[r2SCAN] fluorine segregated at the Ru(0001)∥Si-terminated 3C-SiC(111) coincidence interface, A = 0.76 nm² per solute, coincidence lattice of 4:3 surface meshes, azimuthal rotation 30°, SiC strained by 1.4% and 1.4% (remark: not checked against measurements; an idealized interface, with no sites tried inside the SiC; includes a transfer of charge that parted faces wouldn't have): E_seg,FS (solute, bulk Ru substitutional site to SiC fracture surface, negative if bound) = -7.47 eV
[r²SCAN+rVV10] Mn at the CSL interface of Ru(0001) with two graphene layers, solute coverage of one atom per 0.82 nm², surface unit cells matched 13:16, relative rotation 13.9°, -1% and -1% strain on graphene (remark: not checked against measurements; an idealized interface, with no sites tried inside the graphene): ΔE_seg^s, bulk Ru substitutional site → Ru fracture surface (negative if segregation is favored) = -0.71 eV
[r2SCAN] Pd at the (21-31) twin boundary in hcp Ru, one solute atom per 0.93 nm² (remark: not checked against measurements; the host has moments that may be an artifact): energy change on moving the solute from a substitutional site in bulk Ru to its most stable site on either fracture surface = -1.45 eV